Calculated properties

At the r2SCAN + SOC level, MnNi2Pd [P4/mmm] shows a μ_orb of Mn (spins ∥ c) of 0.008 Bohr magnetons, a μ_orb of Pd (spins ∥ c) of 0.018 Bohr magnetons, a μ_orb of Mn (spins ∥ a) of 0.012 Bohr magnetons and a μ_orb of Pd (spins ∥ a) of 0.022 Bohr magnetons.
According to r2SCAN + SOC, VCr2C2 [Cmcm] has a chromium orbital moment m_orb for the [1 0.30 0] spin direction of -0.008 Bohr magnetons.
According to r2SCAN + SOC, Fe6IrSi [P4/mmm] has a μ_orb of Ir (spins ∥ c) of 0.091 Bohr magnetons, a μ_orb of Si (spins ∥ c) of -0.002 Bohr magnetons, a μ_orb of Ir (spins ∥ [110]) of 0.098 Bohr magnetons and a μ_orb of Si (spins ∥ [110]) of -0.004 Bohr magnetons.
At the r2SCAN + SOC level, Ti4Fe3Pt [P4/mmm] shows a μ_orb of Ti (spins ∥ c) of -0.028 Bohr magnetons, a μ_orb of Pt (spins ∥ c) of 0.039 Bohr magnetons, a μ_orb of Ti (spins ∥ a) of -0.031 Bohr magnetons and a μ_orb of Pt (spins ∥ a) of 0.047 Bohr magnetons.
According to r2SCAN + SOC, TiFeRhGe [F-43m] has a μ_orb of Fe (spins ∥ c) of 0.027 Bohr magnetons, a μ_orb of Rh (spins ∥ c) of 0.012 Bohr magnetons and a μ_orb of Fe (spins ∥ a) of 0.029 Bohr magnetons.
According to r2SCAN + SOC, FePt2 [C2/m] has an iron orbital moment m_orb for the [0.72 0 1] spin direction of 0.083 Bohr magnetons and an iron orbital moment m_orb for the [−0.64 0 1] spin direction of 0.065 Bohr magnetons.
According to r2SCAN + SOC, Sc2Co3Si [P6_3/mmc] has a μ_orb of Sc (spins ∥ c) of -0.010 Bohr magnetons.
According to r2SCAN + SOC, Ta2FeCoRh2Zn2 [P-4m2] has a μ_orb of Fe (spins ∥ c) of 0.050 Bohr magnetons and a μ_orb of Fe (spins ∥ a) of 0.039 Bohr magnetons.
According to r2SCAN + SOC, Ti2MoMn [P4/mmm] has a μ_orb of Ti (spins ∥ c) of -0.014 Bohr magnetons, a μ_orb of Mn (spins ∥ c) of 0.010 Bohr magnetons, a μ_orb of Ti (spins ∥ a) of -0.013 Bohr magnetons and a μ_orb of Mn (spins ∥ a) of 0.006 Bohr magnetons.
According to r2SCAN + SOC, Y2Co2Zn [C2/c] has an yttrium orbital moment m_orb for the [0.41 0 1] spin direction of -0.011 Bohr magnetons, a cobalt orbital moment m_orb for the [0.41 0 1] spin direction of 0.058 Bohr magnetons, an yttrium orbital moment m_orb for the [1 0 −0.40] spin direction of -0.005 Bohr magnetons and a cobalt orbital moment m_orb for the [1 0 −0.40] spin direction of 0.059 Bohr magnetons.
At the r2SCAN + SOC level, NbMnPt6 [P4/mmm] shows a μ_orb of Mn (spins ∥ c) of 0.026 Bohr magnetons, a μ_orb of Nb (spins ∥ [110]) of 0.009 Bohr magnetons and a μ_orb of Mn (spins ∥ [110]) of 0.025 Bohr magnetons.
According to r2SCAN + SOC, Ni2PdCu [P4/mmm] has a μ_orb of Pd (spins ∥ c) of 0.019 Bohr magnetons and a μ_orb of Pd (spins ∥ a) of 0.017 Bohr magnetons.
According to r2SCAN + SOC, Cu4CrTe4 [I-42m] has a μ_orb of Cr (spins ∥ c) of -0.002 Bohr magnetons, a μ_orb of Te (spins ∥ c) of 0.012 Bohr magnetons, a μ_orb of Cr (spins ∥ a) of -0.004 Bohr magnetons and a μ_orb of Te (spins ∥ a) of 0.013 Bohr magnetons.
At the r2SCAN + SOC level, CaTaNi10 [Pmmm] shows a μ_orb of Ta (spins ∥ a) of 0.006 Bohr magnetons and a μ_orb of Ta (spins ∥ c) of 0.000 Bohr magnetons.
According to r2SCAN + SOC, Ag2MnSnTe4 [I-42m] has a manganese orbital moment m_orb for the [0 −0.19 1] spin direction of 0.030 Bohr magnetons and a μ_orb of Mn (spins ∥ a) of 0.023 Bohr magnetons.
At the r2SCAN + SOC level, CaRuVO6 [P-31c] shows a ruthenium orbital moment m_orb for the [0.03 0 1] spin direction of -0.016 Bohr magnetons, a vanadium orbital moment m_orb for the [0.03 0 1] spin direction of -0.001 Bohr magnetons, an oxygen orbital moment m_orb for the [0.03 0 1] spin direction of 0.004 Bohr magnetons and a ruthenium orbital moment m_orb for the [1 0 −0.01] spin direction of -0.013 Bohr magnetons.
At the r2SCAN + SOC level, Ni2Pt3 [R-3m] shows a μ_orb of Ni (spins ∥ c) of 0.045 Bohr magnetons and a μ_orb of Ni (spins ∥ a) of 0.014 Bohr magnetons.
According to r2SCAN + SOC, NaTlMnBr6 [P312] has a μ_orb of Mn (spins ∥ [203]) of 0.014 Bohr magnetons and a μ_orb of Mn (spins ∥ [120]) of 0.015 Bohr magnetons.
According to r2SCAN + SOC, MnZn4 [C2/m] has a μ_orb of Mn (spins ∥ b) of 0.011 Bohr magnetons and a manganese orbital moment m_orb for the [1 0 −0.17] spin direction of 0.012 Bohr magnetons.
According to r2SCAN + SOC, MnVO4 [C2/m] has a μ_orb of Mn (spins ∥ b) of -0.003 Bohr magnetons.
According to r2SCAN + SOC, CrSbS4 [C2/m] has a μ_orb of Cr (spins ∥ b) of -0.018 Bohr magnetons and a chromium orbital moment m_orb for the [0.15 0 1] spin direction of -0.019 Bohr magnetons.
At the r2SCAN + SOC level, MnCo5 [Cmmm] shows a μ_orb of Mn (spins ∥ a) of 0.018 Bohr magnetons and a μ_orb of Mn (spins ∥ c) of 0.016 Bohr magnetons.
According to r2SCAN + SOC, MnCo3B4 [Pm] has a manganese orbital moment m_orb for the [1 0 0.23] spin direction of 0.013 Bohr magnetons and a μ_orb of Mn (spins ∥ b) of 0.011 Bohr magnetons.
At the r2SCAN + SOC level, FeAl2B2 [P4/mbm] shows a μ_orb of Fe (spins ∥ a) of 0.015 Bohr magnetons.